Computed values

AgHgS [C2/m] by DFT-HSE06 => computed electronic band gap 1.94 eV
YHf₄N₄ [I4/m] by DFT-r2SCAN => computed electronic band gap 0.00 eV
BaSrZnS₃ [Pnma] by DFT-HSE06 => computed electronic band gap 3.06 eV
Ga2Sn2O7 [C2/c] by DFT-HSE06 => computed electronic band gap 3.34 eV
Y₃AsSe₂ [Immm] by HSE06 with spin-orbit coupling => computed electronic band gap 0.00 eV
Ni₅ZrO₄(BO₃)₂ [Pnma] by r²SCANh => computed electronic band gap 3.87 eV
Cu₂BeSnTe₄ [I-4] by HSEsol => computed electronic band gap 0.86 eV
Ba₃Zn₅In₂O₁₁ [F-43m] by G0W0 with spin-orbit coupling => computed electronic band gap 3.82 eV
TlAgS [Pnma] by DD-r²SCANH with spin-orbit coupling => computed electronic band gap 1.01 eV
tetragonal scheelite BiVO₄ by an optimally tuned hybrid with spin-orbit coupling => computed electronic band gap 3.18 eV
Fe₉Co₇ [Pm-3m] by DFT-PBEsol => computed electronic band gap 0.00 eV
Sr2InRuO6 [P21/c] by DFT-r2SCAN => computed electronic band gap 1.35 eV
Ba₂Sb₂O₇ [Imma] by DFT-HSE06 => computed electronic band gap 2.93 eV
trigonal Ge₂Sb₂Te₅ by HSE06+D3 => computed electronic band gap 0.26 eV; vs expt.: optical gap 0.5 eV (hexagonal)
Tb₂HfAl₉ [P4/mmm] by DFT-r2SCAN (remark: 4f levels left out) => computed electronic band gap 0.00 eV
CsCu₃O₂ [P-3m1] by DFT-HSE06 => computed electronic band gap 2.74 eV